Simulation summary

At the ωB97M-V//r2SCAN+rVV10 level, the reaction In* + 3 F* + CH4(g) → In vacancy + InF2(CH3)(g) + HF(g) at a top In atom (originally bonded to 3 O and 3 F) on fluorinated bixbyite In2O3(111), with 3.4 F per nm² (1.78 nm² cell) (remark: r2SCAN+rVV10 missed its lab check on which materials etch) shows an overall reaction energy, normalised to the number of atoms removed of 7.02 eV. At the RPBE//r2SCAN+rVV10 level, the reaction Zn* + 2 F* + 2 Sn(acac)2(g) → Zn vacancy + Zn(acac)2(g) + 2 SnF(acac)(g) at a top Zn atom (originally bonded to 5 F) on ZnF₂ (110) (cell area 1.65 nm²) (remark: r2SCAN+rVV10 missed its lab check on which materials etch) shows an overall reaction energy, normalised to the number of atoms removed of 0.17 eV. At the rev-vdW-DF2//r2SCAN+rVV10 level, the etch reaction ZrF4(s) + 4 CF3COOH(g) → Zr(CF3COO)4(g) + 4 HF(g) of ZrF₄ (bulk) (C2/c) (remark: only r2SCAN+rVV10 has a lab check's verdict) shows an overall reaction energy, normalised to the number of atoms removed of 2.91 eV. According to RPBE//r2SCAN+rVV10, the reaction Cd* + 2 F* + SiCl4(g) → Cd vacancy + CdFCl(g) + SiFCl3(g) at a top Cd atom (originally bonded to 7 F) on CdF₂ (111) (cell area 1.50 nm²) (remark: r2SCAN+rVV10 missed its lab check on which materials etch) has an overall reaction energy, normalised to the number of atoms removed of 1.18 eV. According to r2SCAN+rVV10, the etch reaction AlF3(s) + 2 CO(g) → AlF3(CO)2(g) of AlF₃ (bulk) (R-3c) has an overall reaction energy, normalised to the number of atoms removed of 2.26 eV. According to ωB97M-V//r2SCAN+rVV10, the reaction Sc* + 3 F* + Sn(acac)2(g) → Sc vacancy + ScF2(acac)(g) + SnF(acac)(g) at a top Sc atom (originally bonded to 5 F) on ScF₃(100) (5-fold-coordinated site) (cell area 1.62 nm²) (remark: r2SCAN+rVV10 missed its lab check on which materials etch; the vacancy's form may be peculiar to r2SCAN+rVV10) has an overall reaction energy, normalised to the number of atoms removed of 4.34 eV. At the r2SCAN+rVV10 level, the reaction Zr* + 4 F* + C2H6(g) → Zr vacancy + ZrF3(C2H5)(g) + HF(g) at a top Zr atom (originally bonded to already come out onto the surface, 6.4 Å from its site, and has 6 F) on m-ZrO₂(1̄11) fluorinated to 18.0 F per nm² (restructured surface, 1.33 nm² supercell) (remark: this method missed its lab check on which materials etch; the surface has many rebuilt forms, and lower ones may exist; the surface is metastable, as it has a lower form) shows an overall reaction energy, normalised to the number of atoms removed of 4.97 eV. At the rev-vdW-DF2//r2SCAN+rVV10 level, the reaction Co* + 2 Cl* + CO(g) → CoCl2(CO)(g) at the added Co atom (originally bonded to 4 Cl) on CoCl₂(101̄4) carrying one additional CoCl₂ formula unit (cell area 1.49 nm²) (remark: not checked against measurements; another spin state is close in energy) shows an overall reaction energy, normalised to the number of atoms removed of 0.07 eV. At the rev-vdW-DF2//r2SCAN+rVV10 level, the etch reaction HfF4(s) + 4 HCOOH(g) → Hf(HCOO)4(g) + 4 HF(g) of bulk HfF4 (C2/c) (remark: only r2SCAN+rVV10 has a lab check's verdict) shows an overall reaction energy, normalised to the number of atoms removed of 2.89 eV. According to RPBE//r2SCAN+rVV10, the reaction Hf* + 4 F* + 3 Ga(NMe2)3(g) → Hf vacancy + HfF(NMe2)3(g) + 3 GaF(NMe2)2(g) at a top Hf atom (originally bonded to already come out onto the surface, 6.3 Å from its site, and has 6 F) on m-HfO₂(1̄11) fluorinated to 18.3 F per nm² (restructured surface, 1.31 nm² supercell) (remark: r2SCAN+rVV10 missed its lab check on which materials etch; the surface has many rebuilt forms, and lower ones may exist; the surface is metastable, as it has a lower form) has an overall reaction energy, normalised to the number of atoms removed of 2.07 eV. According to rev-vdW-DF2//r2SCAN+rVV10, the reaction Li* + F* + SiBr4(g) → Li vacancy + LiBr(g) + SiFBr3(g) at a top Li atom (originally bonded to 5 F) on LiF (100) (cell area 1.18 nm²) (remark: r2SCAN+rVV10 missed its lab check on which materials etch) has an overall reaction energy, normalised to the number of atoms removed of 2.93 eV. At the r2SCAN+rVV10 level, the reaction Al* + 3 F* + 2 Al(CH3)3(g) → Al vacancy + 3 AlF(CH3)2(g) at a top Al atom (originally bonded to 3 O and 3 F) on F-terminated α-Al₂O₃(0001) (15.3 F/nm²) (cell area 1.37 nm²) (remark: this method missed its lab check on which materials etch) shows an overall reaction energy, normalised to the number of atoms removed of 4.32 eV.